Computed values

r²SCAN gives the (101) surface plane of AlCr₅ (space group P4/mmm, no. 123) (10.9 Å thin film) (remark: doubtful) a work function Φ of 3.85 eV.